Computed values

Calculations on SbTlF6 (R-3, No. 148) with HSE06 yield a min. optical phonon freq. at Γ (imag. as negative) of 19.01 cm⁻¹.
With MACE-MPA-0 (machine-learned potential), we obtain for TiFeCoSi (F-43m) (+1.5% biaxial strain in the (001) plane, other dimensions held) a min. optical phonon freq. at Γ (imag. as negative) of 217.2 cm⁻¹.
Calculations on LiVSe3 (Cm, No. 8) with r2SCAN yield a min. optical phonon freq. at Γ (imag. as negative) of 65.53 cm⁻¹.
With PBEsol, we obtain for BaMgSe2 (Cmcm, No. 63) a min. optical phonon freq. at Γ (imag. as negative) of -40.38 cm⁻¹, a relative permittivity εr (electronic contribution, averaged over directions) of 5.600 and a long-wavelength refractive index n∞ averaged over polarisation directions of 2.366.
With PBEsol, we obtain for NbRu5Si4 (P4/mmm, No. 123) a min. optical phonon freq. at Γ (imag. as negative) of 41.76 cm⁻¹.
Calculations on Ba2SiSe5 (Cm, No. 8) with r2SCAN yield a min. optical phonon freq. at Γ (imag. as negative) of 33.20 cm⁻¹, a relative permittivity εr (electronic contribution, averaged over directions) of 5.458 and a long-wavelength refractive index n∞ averaged over polarisation directions of 2.336.
Calculations on NaAgLiSb (P63mc) (+1% biaxial strain in the (0001) plane, other dimensions held) with PET-OMat-S (machine-learned potential) yield a min. optical phonon freq. at Γ (imag. as negative) of 23.64 cm⁻¹.
With r2SCAN, we obtain for ZnSnTeO6 (P312, No. 149) (on the lattice of CdSnTeO6) a min. optical phonon freq. at Γ (imag. as negative) of -37.26 cm⁻¹, a relative permittivity εr (electronic contribution, averaged over directions) of 4.035 and a long-wavelength refractive index n∞ averaged over polarisation directions of 2.009.
With PET-OMat-S (machine-learned potential), we obtain for NbRuIrCo (Pmmm, No. 47) (at 1.5 GPa) a min. optical phonon freq. at Γ (imag. as negative) of 135.1 cm⁻¹.
With optPBE-vdW, we obtain for Ti2VRh (P4/mmm, No. 123) a min. optical phonon freq. at Γ (imag. as negative) of 152.7 cm⁻¹.
Calculations on SnZrS3Se (Cm) with rVV10 yield a min. optical phonon freq. at Γ (imag. as negative) of 38.79 cm⁻¹.
With SevenNet-0 (machine-learned potential), we obtain for Ta5Mo3 (Cmmm, No. 65) a min. optical phonon freq. at Γ (imag. as negative) of 62.27 cm⁻¹.
With r2SCAN, we obtain for CsRbLa2O4 (P-6m2, No. 187) a min. optical phonon freq. at Γ (imag. as negative) of 35.26 cm⁻¹, a relative permittivity εr (electronic contribution, averaged over directions) of 3.698, a long-wavelength refractive index n∞ averaged over polarisation directions of 1.923 and a refractive index difference ne − no of -0.115.
Calculations on Cs2MoOF5 (I4mm, No. 107) with HSE06 yield a min. optical phonon freq. at Γ (imag. as negative) of 23.30 cm⁻¹.
With PBEsol, we obtain for CdHgZn2Se4 (P-42m) a min. optical phonon freq. at Γ (imag. as negative) of 30.91 cm⁻¹.
With HSE06, we obtain for aluminum orthoniobate (AlNbO4) (I41md, No. 109) (+2.25% shear strain between [001] and [100]) a min. optical phonon freq. at Γ (imag. as negative) of 81.84 cm⁻¹.